First-principles data

We ran r2SCAN+rVV10 on La6CuSe5 (space group C2/m) and found that its L* value is 53, its CIELAB a* is 32, its color parameter b* is 0.00 and its colour coordinate C* (CIELAB) is 32. When HgPuI2 (space group R3m, no. 160) is calculated with r2SCAN+rVV10, the magnitude of the spin contribution to the plutonium magnetic moment in the presence of SOC is 5.18 Bohr magnetons and the total spin magnetic moment with spin-orbit coupling is 5.86 μB per formula unit. When Ni12Pt2Ge7 (space group P-6, no. 174) is calculated with r2SCAN, the DOS at the Fermi level (SOC included) is 0.36 per eV per atom. When SmPS4 (space group I41/acd, no. 142) is calculated with r2SCAN, the nearest-neighbour P–S distance is 2.04 Å and the nearest-neighbour Sm–S distance is 2.87 Å. We ran r2SCAN on TmAu3 (space group Pmmn, no. 59) and found that its plasma frequency is 4.97 eV, its √⟨v_F²⟩ is 7.54 ×10⁵ m/s, its ρ·λ is 16.1 ×10⁻¹⁶ Ω m², its lowest plasma frequency ω_p is 4.53 eV, its largest principal plasma frequency is 5.23 eV and its ρλ product along the best axis is 14.7 ×10⁻¹⁶ Ω m². When NbZn2Ga (space group P4/mmm, no. 123) is calculated with r2SCAN, the interband ε_2 at 3 eV is 14 and the interband ε_2 at 5 eV is 15. We ran r2SCAN on NdNi2P2 (space group I4/mmm, no. 139) and found that its neodymium 5d density of states at the Fermi energy per eV per neodymium atom is 0.32, its nickel 3d density of states at the Fermi energy per eV per nickel atom is 0.41 and its phosphorus 3p density of states at the Fermi energy per eV per phosphorus atom is 0.20. When Tl4Se2S (space group Cmcm, no. 63) is calculated with r2SCAN+rVV10, the absorption cross section per unit volume of a small sphere in water from 400 to 700 nm is 9.9 μm²/μm³ and the absorption cross section per unit volume of a small sphere in water from 700 to 1350 nm is 5.3 μm²/μm³.